DFT results

vdW-DF2 predicts that EtSH adsorbed on bare IrO2(110) (coverage 0.83 per nm², intact) (remark: the thin slab distorts; at best metastable, as a reacted form is lower in r2SCAN+rVV10) has a closest bonding distance of adsorbate S to surface Ir of 2.40 angstrom.